Calculated properties

r²SCAN+rVV10 predicts that Bi₂OS₂(001)/cubic zinc sulfide (110) has a work of separation per unit area of 0.29 J m-2, a minimum distance across the interface d_min of 2.53 Å and an interface dipole of -0.39 eV.
r²SCAN with HSE06 band edges gives the interface between Ta₃B₄ and diamond(001) (remark: this method failed its lab check) an n-type Schottky barrier height of 4.38 eV and a p-type Schottky barrier height of 0.91 eV.